Simulation summary

Q: What does r2SCAN give for Ca₆TiO₈ (Fm3̄m)?
A: The ρ is 3.31 g/cm³, the energy above the lowest-energy combination of other phases is 15 meV atom⁻¹ and the energy of cohesion is 5.94 eV per atom.

Task: estimate the r²SCAN+U result for YbVO₃ (P1̄).
Answer: ρ 8.25 g/cm³, energy above the lowest-energy combination of other phases -44 meV atom⁻¹ and total density of states (TDOS) at EF 0.62 per eV per atom

Task: estimate the r²SCAN+rVV10 result for Pb2MoO5 (C2/m).
Answer: ρ 7.27 g/cm³, energy above the lowest-energy combination of other phases 5 meV atom⁻¹ and energy of cohesion 5.12 eV per atom
Experiment gives it a density of 7.1 g/cm³ (single crystal).

Q: What does r²SCAN+U give for iron titanium trioxide (FeTiO₃) (Cc)?
A: The ρ is 4.79 g/cm³ and the energy above the lowest-energy combination of other phases is 25 meV atom⁻¹.
As measured, FeTiO3 (ilmenite, R-3) has a density of 4.7 g/cm³.

Q: What does r2SCAN give for NbMoAl₆ (P4/mmm)?
A: The ρ is 4.74 g/cm³, the energy above the lowest-energy combination of other phases is 20 meV atom⁻¹, the energy of cohesion is 4.60 eV per atom and the total density of states (TDOS) at EF is 0.11 per eV per atom.

Task: estimate the r²SCAN+rVV10 result for Li₂Sr₂Ge₃ (Cmcm).
Answer: ρ 4.18 g/cm³, energy above the lowest-energy combination of other phases 16 meV atom⁻¹, energy of cohesion 3.35 eV per atom and total density of states (TDOS) at EF 0.39 per eV per atom

Task: estimate the r2SCAN result for Cu2ZnSiTe2S2 (C2).
Answer: ρ 5.09 g/cm³, energy above the lowest-energy combination of other phases 77 meV atom⁻¹ and energy of cohesion 3.43 eV per atom

Q: What does PBEsol give for SrAs₂O₆ (P3̄1m)?
A: The ρ is 4.93 g/cm³ and the energy above the lowest-energy combination of other phases is -124 meV atom⁻¹.

Task: estimate the r2SCAN result for BiCuPdSe₃ (P2₁2₁2₁).
Answer: ρ 7.38 g/cm³, energy above the lowest-energy combination of other phases -19 meV atom⁻¹ and energy of cohesion 3.35 eV per atom

Task: estimate the r²SCAN+rVV10 result for Sc2GeSe4 (C2/m).
Answer: ρ 4.71 g/cm³, energy above the lowest-energy combination of other phases 74 meV atom⁻¹ and energy of cohesion 4.73 eV per atom

Q: What does r2SCAN give for Tl₂Ti₄O₉ (C2/m)?
A: The ρ is 5.88 g/cm³, the energy above the lowest-energy combination of other phases is 1 meV atom⁻¹ and the energy of cohesion is 6.07 eV per atom.

Q: What does r2SCAN give for MnCd (Pm-3m)?
A: The ρ is 7.65 g/cm³, the energy above the lowest-energy combination of other phases is 72 meV atom⁻¹, the energy of cohesion is 2.08 eV per atom and the total density of states (TDOS) at EF is 0.43 per eV per atom.

Q: What does rev-vdW-DF2 give for Mo₂TeSe₃ (P3m1)?
A: The ρ is 7.12 g/cm³ and the energy above the lowest-energy combination of other phases is 19 meV atom⁻¹.

Task: estimate the r2SCAN result for TbWC₂ (Pnma).
Answer: ρ 11.62 g/cm³, energy above the lowest-energy combination of other phases 5 meV atom⁻¹ and total density of states (TDOS) at EF 0.28 per eV per atom

Q: What does r²SCAN+rVV10 give for TaWN (P4/nmm)?
A: The ρ is 16.99 g/cm³, the energy above the lowest-energy combination of other phases is 70 meV atom⁻¹, the energy of cohesion is 8.06 eV per atom and the total density of states (TDOS) at EF is 0.22 per eV per atom.

Task: estimate the r²SCAN+rVV10 result for CuCdGaS₃ (C222₁).
Answer: ρ 4.64 g/cm³, energy above the lowest-energy combination of other phases 22 meV atom⁻¹ and energy of cohesion 3.67 eV per atom